Computed values

Sr2Ba3N2S2 [Cm]
functional: PBEsol
transverse speed of sound in a polycrystal: 1.889 km/s
elastic Debye temperature: 209.6 K

V3Ti2CN4 [P-6m2]
functional: PBEsol
formation energy: -1.1 eV per atom

intermetallic Ti4PtAg [P4/mmm]
functional: AM05
density of states within about 0.2 eV of the Fermi level: 0.603 states/eV per atom

yttrium hafnium antimonide YHfSb [I4/mmm]
functional: r2SCAN
density of states within about 0.4 eV of the Fermi level: 0.885 states/eV per atom
highest zone-centre vibration of the computed cell: 182.8 cm⁻¹